Simulation summary

1. HfN [Fm-3m], O trapped at a vacancy of Hf, O next to 3 Hf and 4 N: r²SCAN partial charge on oxygen from Bader analysis -1.14 e, QTAIM atomic basin volume of O 9.8 Å3
2. aqueous [Sb(C3H2O4)(OH)(H2O)2], square pyramidal, singlet, ligand bound by 2 carboxyl O; ligand, in any protonation state: malonate: B3LYP-D4/C-PCM with 12 explicit outer waters mean Sb–O_carboxyl distance 2.154 Å, mean Sb–OH bond distance 2.005 Å, mean Sb–O(H2O) bond length 2.572 Å, number of hydrogen bonds accepted from the solute by outer-shell water molecules 4, n$_{HB}$ accepted from outer-shell waters 5
3. dissociation step *Rh(CH$_3$)F$_5$ → *RhF$_5$ + *CH$_3$ on the (110) facet of RhAl terminated by both Al and Rh: RPBE//rev-vdW-DF2 (remark: this method puts whole depositions too far uphill) Δ$_r$E for separately adsorbed species -0.92 eV
4. indium zinc oxide (amorphous, 1 In per 3 Zn), random O atom, non-defective: r2SCAN with half a core hole (remark: such values missed their lab check; a learned potential made the glass) ⟨E$_{onset}$⟩ of O K-edge XAS over the 11 sites bound to 1 In and 3 Zn (σ = 0.25 Mb, 1 eV smearing, energy scale set by the measured ZnO peak) 531.67 eV, onset energy E$_{onset}$ of the O K absorption edge at 0.25 Mb (average of the 6 sites with a first coordination shell of 4 Zn, 1 eV broadening, calibrated against the measured ZnO peak) 532.03 eV, O K-edge XAS centroid (528–548 eV, 1 eV broadening, calibrated to the measured ZnO peak, averaged over 32 sites) 538.66 eV, O K-edge XANES centroid energy (min. of 32 sites, range 528–548 eV, broadening 1 eV, calibrated to the expt. ZnO peak) 538.15 eV, normalized first moment of the O K-edge XAS over 528–548 eV (1 eV broadening, energy axis aligned to the experimental ZnO peak, highest of 32 sites) 539.35 eV, 1σ(E$_{centroid}$) for O K-edge XAS over 32 sites 0.25 eV
5. single gas-phase pair of neutral N and Ne atoms, pair energy minus the sum of the isolated-atom energies, lowest state found: scalar-relativistic CCSD(T) (remark: not checked against measurements) potential energy of interaction with the atoms 1.3 Å apart 6.218 eV, potential energy of interaction with the atoms 1.4 Å apart 5.097 eV, potential energy of interaction with the atoms 1.5 Å apart 4.219 eV, potential energy of interaction with the atoms 1.6 Å apart 2.904 eV, potential energy of interaction with the atoms 1.8 Å apart 1.352 eV, potential energy of interaction with the atoms 2 Å apart 0.614 eV
6. hydrogen-passivated Si$_{0.5}$Ge$_{0.5}$(100)-(2×1) surface with a single H on every dimer atom, reaction Si-H* + Ge2H6 → Si-GeH2(GeH3)* + H2, A = 1.22 nm² per cell: optB88-vdW//r2SCAN+rVV10 (remark: r2SCAN+rVV10 missed its lab check on barriers; one random arrangement of the alloy) activation barrier from the adsorbed state 1.98 eV, transition-state level, with the zero of energy at the separated reactants 1.52 eV
7. calcium- and titanium-codoped wurtzite GaN, with 12.5% and 12.5% of cation sites occupied, respectively, fully relaxed Ga$_{36}$Ca$_6$Ti$_6$N$_{48}$ supercell, one special quasi-random structure: PBEsol (remark: not checked against measurements) a-axis lattice parameter 3.275 Å, c lattice parameter 5.223 Å
8. polar orthorhombic (Pca21) Hf0.5Zr0.5O2 with Si on 6.25% of the cation sites, (111) film at 0% biaxial strain, one quasi-random Hf15Zr15Si2O64 cell, uniform polarization reversal with the polar and spacer layers swapping roles: PBEsol (remark: not checked against measurements) ΔE between final and initial polarization states, E$_{final}$ − E$_{initial}$, with dopants kept on their original sites -1.8 meV per formula unit, switched charge density along c divided by two (P$_s$) 42.5 μC cm⁻²
9. gas-phase ion-pair formation e⁻ + TiCp(OMe)3 → Ti(OMe)3⁺ + Cp⁻ + e⁻: B2GP-PLYP-D3(BJ)//ωB97X-D3(BJ) (remark: not checked against measurements) E$_{th}$ (thermochemical, 0 K) 7.79 eV
10. bare β-Si3N4(0001), C atom (bonded to H and 2 C, and to N of the surface; C-C 1.46 to 1.57 Å, C-surface N 1.54 Å) of intact adsorbed aniline, coverage 0.67 per nm²: PBEsol ΔSCF on r2SCAN+rVV10 geometries (remark: not checked against measurements; the surface is metastable, as it has a lower form) core-level C 1s binding-energy shift (relative to C bonded to H and 2 C in gaseous aniline, 1.39 and 1.40 Å from its heavy neighbours) 2.18 eV
11. hydroxylated monoclinic HfO2(-111), with 2.3 terminal OH and 2.3 bridging OH per nm², band of the torsion of OH bonded to Hf (mixed with the bend of OH bonded to Hf; 2 modes per cell) at the reacting site after the step Mo(CO)6 → Mo(CO)5* + CO, 1.3 nm² cell: rev-vdW-DF2 (remark: not checked against measurements; the product may have lower forms; less sure, as it couples to atoms that were held) infrared intensity per cell for polarization perpendicular to the surface 47 km/mol
12. TaClBr$_2$⁺ formation from gas-phase TaCl$_2$Br$_2$ (e⁻ + TaCl$_2$Br$_2$ → TaClBr$_2$⁺ + Cl + 2e⁻): PBE0-D3(BJ)//ωB97X-D3(BJ) (remark: not checked against measurements) E$_{th}$ (thermochemical, 0 K) 11.78 eV
13. 4H-silicon carbide, arsenic–vacancy defect pair (As$_{Si}$–v$_{Si}$), 4H polytype, charge -1, spin 1, on the quasi-cubic site of Si and the quasi-cubic site of Si, about C1 symmetry, nucleus: Si with 4 C at 1.84 to 1.90 Å, 1.84 Å from the atom with the most spin: DD-PBE0 on HSE06 geometries atomic spin population (Voronoi partitioning) 0.018 electrons
14. a-TiO$_2$, reaction Ti-O + H2O → Ti-OH + H-O of one molecule with one Ti-O bond, for one representative 2.02 Å Ti–O bond, attacked Ti coordinated by 6 O, leaving O by 3 Ti, at 101° and 138° to the breaking bond: r2SCAN on r2SCAN+rVV10 geometries (remark: barely checked against measurements; a learned potential made the glass; other bonds change too; probably about 0.2 eV too low, to judge by coupled cluster on molecules; the search is unsure in glasses with a metal; the attacked bond doesn't fully break; a higher saddle may lie on the way) transition-state energy relative to the gas-phase molecule and pristine glass 1.69 eV
15. hydroxylated α-quartz SiO$_2$(0001) (9.7 geminal silanols/nm²), ordered monolayer of the aminosilane C16H34F3NSi (O-H* + R-SiMe2(NMe2) → O-SiMe2R* + HNMe2, R = 12,12,12-trifluorododecyl), surface density 2.44 molecules per nm², 2 in each cell: rev-vdW-DF2 (remark: this kind of calculation missed its lab check) z$_{max}$(molecules) − z$_{max}$(uncoated surface), excluding H atoms 11.3 Å
16. interstitial O$_2$ in a-InGaZnO$_4$, cavity-adjacent position occupied in the 0 charge state by spin-triplet O$_2$, both O atoms uncoordinated by metal: HSE06 (remark: a learned potential made the glass; not checked against measurements, and a related check on crystals missed; one site in one model; includes a lasting rearrangement of the glass) effective electron correlation energy (U) 0.75 eV